Crystal, Symmetry, Case, Functional, Remark, Result, lab value
Ca₃InN₃ (0001) surface, P6₃/m, -, r²SCAN, -, surface energy 0.63 J/m^2, -
V2Ru2Ge, R-3m, -, r²SCAN, -, magnetization M 0.00 μB per atom, -
GaAl₃As₄, P4̄3m, -, HSE06, -, theoretical E_gap 1.89 eV, "Ga0.25Al0.75As (alloy, F-43m): band gap 2.0 eV (300 K, indirect, Schottky barrier photoresponse)"
Sc₂NS, P6₃/mmc, -, PBEsol, -, electrical resistivity of a square nanowire 8 nm wide at 300 K 22.8 μΩ·cm, -
Ba₂Zr₇O₁₆, R3̄, -, HSE06, -, theoretical Eg (direct) 5.67 eV; theoretical electronic band gap Eg with SOC included 5.43 eV, -
MgHfO₃ (magnesium hafnate), R3c, -, HSE06, -, theoretical Eg (direct) 6.98 eV, -
Rb₃NaTe₂ (0 1 0) surface, Ibam, -, r²SCAN, -, ionization potential (IP) 3.46 eV, -
La3YO6, R-3, -, derived from first-order quasi-harmonic phonons in HSE06 (with r²SCAN's k-mesh correction), -, abs(mean αL − 17 × 10⁻⁶/K) at 300 K (HSE06) 9.37 ×10⁻⁶ K⁻¹, -
LiBeAs, P4/nmm, -, HSE06, -, theoretical Eg (direct) 1.92 eV, -
Ba(OH)I (barium hydroxide iodide), P6₃mc, (101̄0) surface, r²SCAN+rVV10, -, surface energy 0.34 J/m^2, -
LiTaTeO₆, R3, -, r²SCAN, -, ρ_calc 6.73 g/cm3; formation energy with respect to competing phases -19 meV atom⁻¹; cohesive energy per atom 5.28 eV per atom, -
Zr2Co21B6, Fm-3m, -, r²SCAN, -, spectral width of the hyperbolic region 0.00 eV; minimum plasma frequency over polarization directions 2.76 eV; median-to-maximum ratio of the plasma frequencies along the three principal axes 1; reflectance difference between polarizations at 555 nm 0 points, -
Ta₂Mo₂C₃ (0 0 1) surface, C2/m, -, r²SCAN, -, surface energy 2.35 J/m^2, -
YInS₃, Pnma, -, r²SCAN, -, formation energy -1.53 eV per atom, -
MgCd3S4, P-43m, -, "a model fitted to full electron-phonon transport (PBEsol, on bands fitted to HSE06's, with spin-orbit coupling)", -, "maximum p-type power factor (direction-averaged, from a model fitted to full matrix elements) 10 μW/(cm K²)", -
NaMnAs, P4/nmm, -, r²SCAN+DMFT at 600 K with no U on the anions and a fixed double counting, "as a metal, which may be false", paramagnetic gap from the DMFT optics calculation 0.0 eV; R(5000 nm) from DMFT 53 %; DMFT solar absorptance of a flat surface 64.7 %, -
CaZn2As2, P-3m1, (10-11) surface, r²SCAN, -, ionization potential (IP) 4.02 eV, -
KBaCu₂Te₄, I4mm, -, PBEsol, -, atomic volume 28.1 Å³ per atom, -
Hg₄CdSe₅, I4̄m2, temperature: 300, Boltzmann equation in the hybrid HSE06, without scattering by electrons, "HSE06-BTE ⟨κl⟩ at 300 K 1.23 W/mK; κL along the lowest-κ direction at 300 K (HSE06, BTE) 1.10 W/mK; lattice thermal conductivity anisotropy ratio κ_max/κ_min at 300 K (BTE, HSE06) 1.18", -
CdZn₂O₃, Cmc2₁, temperature: 300, Boltzmann equation in r²SCAN, -, "average lattice thermal conductivity at 300 K (r2SCAN) 11.54 W/mK; κ_lat along the lowest-conductivity axis (T = 300 K, BTE, r²SCAN) 9.90 W/mK; max-to-min anisotropy ratio of the phonon thermal conductivity at 300 K from r²SCAN BTE calculations 1.37; mean phonon Γ/ω (r2SCAN, 300 K) 1.2 %; fractional contribution of intermode tunnelling to κph at T = 300 K from the phonon Boltzmann equation in r2SCAN 1.67 %", -
As2Se2S, C2/m, (101) surface, r²SCAN+rVV10, -, surface energy 0.24 J/m^2, -
Dy₅Co₂Au, I4/mcm, -, r²SCAN, -, formation energy -0.33 eV per atom, -
RhSbTe, P2₁3, -, r²SCAN's bands fitted to HSE06's (with spin-orbit coupling), -, "HSE06 band gap of the underlying bands, including spin–orbit coupling 0.72 eV", -
WMo₂MnB₄, Amm2, -, "phonons alone in PBEsol, with the spins held in order, at 300 K", -, "electronic mean free path ℓ (300 K, phonon scattering only) 5.5 nm; phonon contribution to the electrical resistivity at 300 K 24.53 μΩ·cm", -